Calculated properties

[DFT (r2SCAN)] bcc W(100) capped with a thin melt-quenched TiN layer, layer of 44 atoms per nm², mean of 2 samples, 161 Å² surface cell (remark: a learned potential made the layer; the bare face reconstructs in this cell): mean W-N bond length between added atoms and substrate = 2.17 Å, mean W-Ti bond length between added atoms and substrate = 3.02 Å